Computed values

Calculations on Cu2ZnHfS2Te2 (space group Fmm2) (P = 4 GPa) with r2SCAN+SOC yield a volume of 22.3 Å³/atom.
With HISS, we obtain for chalcopyrite-type CuPN2 a calculated smallest direct gap of 4.388 eV.
With r2SCAN+rVV10, we obtain for Pb3Bi2S6 (space group R-3m) a lowest optical phonon at the zone centre (negative if imaginary) of 22.50 cm⁻¹.
With r²SCAN, we obtain for Li4Sr3SnGeN6 (space group Cm) a volume of 13.7 Å³/atom.
Calculations on CoRh2Zn (space group Cmmm) (with the lattice vectors of IrRh2Zn) with MACE-MPA-0 (machine-learned potential) (remark: without LO-TO splitting) yield a top optical phonon of 208 cm-1.
Calculations on Zr4NiGe (space group I422) with GGA-PBEsol yield a bulk modulus of 125 GPa.
With HSE, we obtain for Ag2CdTiS2Te2 (space group Fmm2) a calculated band gap of 0.77 eV.
With LDA, we obtain for ordered In0.5Ga0.5Se (space group R3m) a lowest optical phonon at the zone centre (negative if imaginary) of 77.07 cm⁻¹.
Calculations on TaNb2SiC4 (space group P3m1) with PET-OMat-S (machine-learned potential) (remark: without LO-TO splitting) yield a top optical phonon of 700 cm-1.
Calculations on NbWMo2 (space group P4/mmm) with PET-OMAD-S (machine-learned potential) yield a shear modulus (Hill average) of 90.21 GPa, a Young's modulus (Hill average) of 240.9 GPa, an elastic constant C11 of 357.4 GPa, an elastic constant C12 of 209.5 GPa, an elastic constant C13 of 163.7 GPa and an elastic constant C33 of 403.2 GPa.
Calculations on La2Ag2SiGa (space group P3m1) with GGA-PBEsol yield a resistivity times mean free path, ρλ (in the basal plane) of 18.91 10⁻¹⁶ Ω m², a resistivity times mean free path, ρλ (along c) of 21.32 10⁻¹⁶ Ω m², a Poisson's ratio (Hill average) of 0.330, a longitudinal speed of sound in a polycrystal of 3.980 km/s, a transverse speed of sound in a polycrystal of 2.006 km/s and an elastic Debye temperature of 234.9 K.
Calculations on ScNiGa5 (space group P4/mmm) with r²SCAN yield a volume of 16.0 Å³/atom.
Calculations on InAl4BiSb4 (space group Cm) with r²SCAN (remark: without LO-TO splitting) yield a top optical phonon of 315 cm-1.
With GGA-PBEsol, we obtain for InPO4 (space group I41/amd) a hole mass (harmonic mean over directions) of 3.809 m_e, a shear modulus (Hill average) of 62.06 GPa, a Young's modulus (Hill average) of 163.6 GPa, an elastic constant C11 of 237.6 GPa, an elastic constant C12 of 39.77 GPa and an elastic constant C13 of 126.5 GPa.
With PBEsol on HSE06 bands + spin-orbit coupling, we obtain for MgZn2O3 (space group P-3m1) an electron mobility at 300 K (mean over directions) of 265.0 cm²/(V s), an electron mobility at 300 K (in the basal plane) of 258.3 cm²/(V s) and an electron mobility at 300 K (along c) of 278.3 cm²/(V s).
With WC, we obtain for LiZn2GaSe4 (space group I-42m) (remark: doubtful: it includes the strain energy of another functional's geometry) an energy of formation of -0.76 eV/atom.
With SG4, we obtain for ZrTiGe2O8 (space group Immm) (P = 5 GPa) a calculated band gap of 1.47 eV.
With r²SCAN, we obtain for LaCO3F (space group P-62m) a lattice constant a of 7.255 Å, a lattice constant c of 4.922 Å, a density of 4.839 g/cm³, a mean distance to the nearest neighbour of 1.654 Å and a mean distance from La to its 11 nearest neighbours of 2.632 Å.
With HSE, we obtain for YSc2InP (space group P4/mmm) a volume of 25.0 Å³/atom.
Calculations on Sc2HfN2 (space group Immm) with HSE yield a density of states within about 0.4 eV of the Fermi level of 0.375 states/eV per atom and a highest zone-centre vibration of the computed cell of 551.3 cm⁻¹.
Calculations on Cu4Zn2Si2Se5S3 (space group P1) with r²SCAN (remark: doubtful) yield a mean electronic relative permittivity of 7.435 and a long-wavelength refractive index (mean over directions) of 2.727.
With GGA-PBEsol, we obtain for Ca2HfZrSbP3 (space group Pm) (+1% biaxial strain in the (001) plane) a volume of 22.1 Å³/atom.
With GGA-PBEsol, we obtain for YAsO3 (space group R3m) a mean electron mass of 0.93 m_e.
With rVV10, we obtain for Nb3Se2Te4 (space group P3m1) (remark: without LO-TO splitting) a top optical phonon of 258 cm-1.
Calculations on ordered In0.5Al0.5Sn (space group P4/mmm) with GGA-PBEsol (remark: doubtful) yield a mean Fermi velocity of 10.69 10⁵ m/s.
Calculations on ScBrI2 (space group C2/m) with LDA+SOC yield a hole mass (harmonic mean over directions) of 0.505 m_e.
With rev-vdW-DF2, we obtain for fluorite-type SrCl2 (space group Fm-3m) (-0.8% [110] uniaxial strain) a lowest optical phonon at the zone centre (negative if imaginary) of 140.6 cm⁻¹.
Calculations on Ti6Nb3Ni2Pd (space group Cmmm) with r²SCAN yield a density of states within about 0.4 eV of the Fermi level of 1.044 states/eV per atom, a highest zone-centre vibration of the computed cell of 268.1 cm⁻¹ and an energy of mixing from Ti2NbPd and Ti2NbNi in the P4/mmm structure of 10.12 meV/atom.
Calculations on RbBe3ZnPAs2 (space group Pmm2) with GGA-PBEsol yield an energy of formation of -0.26 eV/atom.
With GGA-PBEsol, we obtain for Zr3CN (space group R32) a lowest optical phonon at the zone centre (negative if imaginary) of 136.1 cm⁻¹, a resistivity from phonons at 300 K (in the basal plane) of 96.45 μΩ cm, a resistivity from phonons at 300 K (along c) of 71.74 μΩ cm, an electron-phonon coupling constant λ of 0.767 and an electrons' mean free path at 300 K of 1.912 nm.
Calculations on Pt2Cu (space group C2/c) with HSE12 yield a calculated band gap of 0.00 eV.
Calculations on La3YO (space group Pm-3m) (P = 1.5 GPa) with HSE yield a density of states within about 0.2 eV of the Fermi level of 0.709 states/eV per atom.